Calculations on a W monomer on Mo(211) with DFT-PBEsol (remark: the same calculation in r2SCAN+rVV10 missed its lab check on metal adatoms; the adatom is metastable, as it's lower once it enters or rearranges the surface) yield an E_ads (vs. isolated atom, negative = bound) of -7.714 eV.
Calculations on a single Ni adatom supported on a MoSe2 monolayer sheet with DFT-PBEsol (remark: the same calculation in r2SCAN+rVV10 missed its lab check on metal adatoms) yield an E_ads (vs. isolated atom, negative = bound) of -3.594 eV.
With rev-vdW-DF2, we obtain for a single Mo adatom on monolayer WS2 under 1.5% of biaxial tension (remark: the same calculation in r2SCAN+rVV10 missed its lab check on metal adatoms; the adatom is metastable, as it's lower once it enters or rearranges the surface; functionals disagree on its spin) an E_ads (vs. isolated atom, negative = bound) of -1.307 eV.
With r2SCAN+rVV10, we obtain for a H monomer on Ir(110) (remark: not checked against measurements; the program warned about an electronic state; the slab's magnetism may be an artefact) an E_ads (vs. isolated atom, negative = bound) of -2.931 eV.
With r2SCAN+rVV10, we obtain for an Au monomer on Ta(100) (remark: this method missed its lab check on metal adatoms) an E_ads (vs. isolated atom, negative = bound) of -4.775 eV.
With r2SCAN+rVV10, we obtain for a single Bi atom adsorbed on graphene (remark: this method missed its lab check on metal adatoms) an E_ads (vs. isolated atom, negative = bound) of -0.181 eV.
Calculations on an isolated Os adatom on the bare GaN(10-10) surface with DFT-PBEsol (remark: the same calculation in r2SCAN+rVV10 missed its lab check on metal adatoms; the adatom is metastable, as it's lower once it enters or rearranges the surface; functionals disagree on its spin) yield an E_ads (vs. isolated atom, negative = bound) of -4.441 eV.
With HSE06+D3(BJ)//r2SCAN+rVV10, we obtain for a lone Mg adatom on H/Si(111) with every first-layer Si atom bearing one H (remark: the same calculation in r2SCAN+rVV10 missed its lab check on metal adatoms) an E_ads (vs. isolated atom, negative = bound) of -0.293 eV.
Calculations on a Ge monomer on W(110) with DFT-PBEsol (remark: not checked against measurements) yield an E_ads (vs. isolated atom, negative = bound) of -5.489 eV.
Calculations on an adsorbed S monomer on the clean (0001) surface of beta-Si3N4 with rev-vdW-DF2 (remark: not checked against measurements; a lower site may have been missed; the adatom is metastable, as it's lower once it enters or rearranges the surface; the surface is metastable, as it has a lower form) yield an E_ads (vs. isolated atom, negative = bound) of -3.852 eV.
With RPBE, we obtain for a single Al adatom on Zn(0001) (remark: the same calculation in r2SCAN+rVV10 missed its lab check on metal adatoms) an E_ads (vs. isolated atom, negative = bound) of -1.706 eV.
With DFT-PBEsol, we obtain for an isolated Sb adatom on the bare InAs(110) surface (remark: not checked against measurements) an E_ads (vs. isolated atom, negative = bound) of -2.122 eV.
Calculations on one vanadium atom adsorbed on a 1T-phase SnS2 monolayer with HSE06+D3(BJ)//r2SCAN+rVV10 (remark: the same calculation in r2SCAN+rVV10 missed its lab check on metal adatoms; the program warned about an electronic state; may depend on the cell and k-mesh) yield an E_ads (vs. isolated atom, negative = bound) of -4.157 eV.
Calculations on a single Au adatom on Cu(110) with DFT-PBEsol (remark: the same calculation in r2SCAN+rVV10 missed its lab check on metal adatoms) yield an E_ads (vs. isolated atom, negative = bound) of -3.921 eV.
With DFT-PBEsol, we obtain for a single Mg adatom on Ag(100) (remark: the same calculation in r2SCAN+rVV10 missed its lab check on metal adatoms) an E_ads (vs. isolated atom, negative = bound) of -1.734 eV.
Calculations on a single Pt adatom on Ti(0001) under 1.5% of biaxial compression with RPBE (remark: the same calculation in r2SCAN+rVV10 missed its lab check on metal adatoms) yield an E_ads (vs. isolated atom, negative = bound) of -6.577 eV.